DFT results

We ran r²SCAN on a vacancy of Sc next to interstitial H in cubic Sc2O3 [Ia-3] (charge -2, C1 symmetry, local vibrational mode: the 2nd highest of 3, a bend or wag of H across its bond to O) and found that its kinetic energy distribution (KED) fraction for the H atom in the defect is 0.94, its modal KE fraction (O neighbour, 0.98 Å from defect H) is 0.03 and its vibration angle of the defect's H atom from a ⟨110⟩ direction is 4 deg.
We ran r²SCAN on the Ga–N complex (Ga_As–N_As) in cubic gallium(III) arsenide (charge -2, Cs symmetry, local vibrational mode: the 3rd highest of 3) and found that its kinetic energy distribution (KED) fraction for the N atom in the defect is 0.94 and its vibration angle of the defect's N atom from a ⟨111⟩ direction is 12 deg.
When Ca on Zr's site next to N on O's site in monoclinic ZrO2 [P21/c] (charge +3, at a 3-fold site of O, C1 symmetry, local vibrational mode: the highest of 3, mainly a stretch of O-N) is calculated with r²SCAN (remark: the structure may be metastable in r2SCAN), the kinetic energy distribution (KED) fraction for the N atom in the defect is 0.56 and the modal KE fraction (O neighbour, 1.24 Å from defect N) is 0.42.
We ran r²SCAN on the P–P complex (P_In–P_In) in ZB indium(III) phosphide (charge 0, C1 symmetry, local vibrational mode: the 14th highest of 15 found about its light atoms, in a phonon gap) (remark: further local modes may be missing) and found that its modal kinetic energy fraction (one P at 2.28 Å from the defect P) is 0.03.
We ran r²SCAN on the P–O complex (P_Si–O_i) in 4H-carborundum [P6_3mc] (4H polytype, charge -1, Cs symmetry, local vibrational mode: the 2nd highest of 5, mostly of atoms other than the defect's O and P, in a phonon gap) and found that its modal KE fraction (nearby C, maximum of 3 values) is 0.26, its squared amplitude of the normalised mass-weighted eigenvector on a nearby C atom (2nd largest value among 3 such atoms) is 0.12, its squared amplitude of the normalized mass-weighted eigenvector on a Si atom 1.78 Å from the defect O is 0.09, its kinetic energy distribution (KED) fraction for the O atom in the defect is 0.06, its greater of the fractional contributions to the mode kinetic energy from the 2 Si neighbours 1.80 Å away from the O of the defect is 0.05 and its squared amplitude of the normalized mass-weighted eigenvector on a C atom 1.88 Å from the defect P is 0.05.
When a vacancy of Ca next to interstitial H in CaF2 [Fm-3m] (charge -1, C2v symmetry, local vibrational mode: the highest of 4, a bend or wag of H across its bonds to F and F) is calculated with r²SCAN, the kinetic energy distribution (KED) fraction for the H atom in the defect is 0.97 and the vibration angle of the defect's H atom from a ⟨110⟩ direction is 10 deg.
When C on O's site next to Zn on Ga's site in β-Ga2O3 [C2/m] (charge 0, at a 3-fold site of O and a 4-fold site of Ga, C1 symmetry, local vibrational mode: the only one, mainly a stretch of O-C) is calculated with r²SCAN (remark: may lie within the host's longitudinal optical band), the kinetic energy distribution (KED) fraction for the C atom in the defect is 0.62 and the modal KE fraction (O neighbour, 1.48 Å from defect C) is 0.28.
We ran r²SCAN on Fe on Ga's site next to interstitial Be in wurtzite GaN [P63mc] (charge +1, Cs symmetry, local vibrational mode: the highest of 7) and found that its kinetic energy distribution (KED) fraction for the Be atom in the defect is 0.69, its fraction of the mode's kinetic energy on an N atom 1.64 Å from the defect's Be (larger fraction of 2 such atoms) is 0.14, its KE(N)/KE(mode) for N at 1.64 Å from defect Be (lower ratio of 2 such atoms) is 0.13 and its vibration angle of the defect's Be atom with respect to the c-axis is 90 deg.